Simulation summary

* moly disulfide, 2D form, +1.2% biaxial strain in its plane: HSE06@PBE ionization energy 6.05 eV
* Mg2EuCu9 (P63/mmc): DFT (LDA) (remark: doubtful) near-Fermi-level density of states (DOS, window half-width ≈ 0.4 eV) 0.704 states/eV per atom, spin polarisation in the vicinity of the Fermi level 45.10 %